A neutral vacancy on the In sublattice (site 3 of 5) in triclinic SnIn$_5$Sb$_3$Te (space group P1, triclinic) (30-atom cell, from the pure elements) was studied in rev-vdW-DF2 (remark: doubtful: it includes the strain energy of another functional's geometry), where its formation energy equals 1.01 eV.
A neutral interstitial H atom in cubic copper chromite (space group Fd$\bar{3}$m, cubic) (28-atom cell, from the pure elements) was studied in GGA-PBEsol, where its formation energy equals 0.15 eV.
Within optB86b-vdW, a neutral vacancy on the Nb sublattice (site 3 of 3) in orthorhombic Nb$_5$Te (space group Cmmm, orthorhombic) (24-atom cell, Nb-rich) (remark: doubtful: it includes the strain energy of another functional's geometry) is found to have a formation energy of 2.93 eV.
A neutral vacancy on the Sb sublattice (site 1 of 2) in rhombohedral In$_7$PAs$_4$Sb$_2$ (space group R3m, rhombohedral) (42-atom cell, from the pure elements) was studied in GGA-PBEsol (remark: doubtful: it relaxed to a cell whose proportions differ from the given one's by over 8%), where its formation energy equals 1.33 eV.
Within DFT-LDA, a neutral Cd vacancy (site 2 of 2) in Mg2Cd2ZnTe5 (space group Cm) (40-atom cell, from the pure elements) (remark: doubtful: it includes the strain energy of another functional's geometry) is found to have a formation energy of 2.82 eV.
A neutral Sc interstitial in monoclinic ordered Sc$_{0.375}$Ga$_{0.125}$Al$_{0.5}$N (space group Cm, monoclinic) (32-atom cell, from the pure elements) was studied in GGA-PBEsol, where its formation energy equals 4.53 eV.
A neutral vacancy on the Cl sublattice in tetragonal WK$_2$Cl$_4$Br$_2$ (space group I4/m, tetragonal) (36-atom cell, from the pure elements) was studied in r²SCAN, where its formation energy equals 2.88 eV.
Within GGA-PBEsol, a neutral La vacancy in CaLa2SnN (space group P4/mmm) (30-atom cell, from the pure elements) is found to have a formation energy of 1.68 eV.
Within GGA-PBEsol, neutral antisite Ti on the Ga sublattice in tetragonal GaTi$_2$ (space group I4/mmm, tetragonal) (27-atom cell, Ga-rich) is found to have a formation energy of 1.77 eV.
Neutral antisite Zn on the Ni sublattice (site 1 of 2) in hexagonal ZnNi$_6$Ta (space group P$\bar{6}$m2, hexagonal) (24-atom cell, from the pure elements) was studied in TM (remark: doubtful: it includes the strain energy of another functional's geometry), where its formation energy equals 0.14 eV.
A neutral vacancy on the C sublattice in monoclinic PbC$_2$N$_2$S$_2$ (space group C2/c, monoclinic) (28-atom cell, from the pure elements) was studied in DFT-LDA (remark: doubtful: it includes the strain energy of another functional's geometry), where its formation energy equals 1.48 eV.
Within GGA-PBEsol, neutral antisite Co on the Zr sublattice (site 1 of 2) in orthorhombic ordered Hf$_{0.25}$Zr$_{0.75}$Co (space group Pmmm, orthorhombic) (32-atom cell, from the pure elements) is found to have a formation energy of 0.24 eV.
A neutral vacancy on the Ga sublattice (site 3 of 6) in rhombohedral Ga$_6$InP$_3$As$_4$ (space group R3m, rhombohedral) (42-atom cell, from the pure elements) was studied in MACE-MPA-0 (machine-learned potential), where its formation energy equals 2.53 eV.
Within r²SCAN, a neutral vacancy on the Ta sublattice in trigonal TaTiGe (space group P31m, trigonal) (27-atom cell, from the pure elements) is found to have a formation energy of 2.03 eV.
Within MACE-MPA-0 (machine-learned potential), a neutral Ta vacancy in TaPt2S3Se3 (space group P3m1) (36-atom cell, from the pure elements) (remark: doubtful: it includes the strain energy of another functional's geometry) is found to have a formation energy of 2.63 eV.
Within DFT-LDA, neutral antisite Te on the Se sublattice (next to 3 Hf) in trigonal ordered Hf$_{0.5}$Zr$_{0.5}$SeTe (space group P$\bar{3}$m1, trigonal) (48-atom cell, from the pure elements) (remark: doubtful: it includes the strain energy of another functional's geometry) is found to have a formation energy of 0.67 eV.
Within MACE-MPA-0+D3(BJ) (machine-learned potential), a neutral vacancy on the H sublattice in rhombohedral RbCsHCl (space group R3m, rhombohedral) (28-atom cell, from the pure elements) is found to have a formation energy of 1.08 eV.
Within HSE, a neutral vacancy on the Al sublattice in cubic Al$_2$Y$_6$N (space group Fm$\bar{3}$m, cubic) (36-atom cell, from the pure elements) (remark: doubtful: it includes the strain energy of another functional's geometry) is found to have a formation energy of 3.30 eV.
A neutral vacancy on the Pt sublattice in tetragonal PtBaSi$_3$ (space group I4mm, tetragonal) (25-atom cell, from the pure elements) was studied in PET-OMat-S (machine-learned potential), where its formation energy equals 3.49 eV.
Within HSE, a neutral Ga interstitial in defect stannite zinc gallium selenide (35-atom cell, from the pure elements) (remark: doubtful: it includes the strain energy of another functional's geometry) is found to have a formation energy of 2.99 eV.
Neutral antisite Al on the P sublattice in tetragonal ordered In$_{0.5}$Al$_{0.5}$P$_{0.25}$Sb$_{0.75}$ (space group P$\bar{4}$m2, tetragonal) (32-atom cell, from the pure elements) was studied in PBEsol+D3 (remark: doubtful: it includes the strain energy of another functional's geometry), where its formation energy equals 1.95 eV.
A neutral O interstitial in Ti9ZnIn2 (space group P4/mmm) (24-atom cell, from the pure elements) was studied in GGA-PBEsol, where its formation energy equals -5.80 eV.
Neutral antisite S on the Te sublattice in a sheet of Bi$_2$STeI$_2$ (36-atom cell, from the pure elements) was studied in r²SCAN, where its formation energy equals -0.31 eV.
Within DFT-LDA, a neutral Sn antisite on the Te site (next to 2 Re and 1 Sn) in SnRe3S4Te4 (space group R3m) (24-atom cell, μ_i = μ_i(pure element)) (remark: doubtful: it includes the strain energy of another functional's geometry) is found to have a formation energy of 0.81 eV.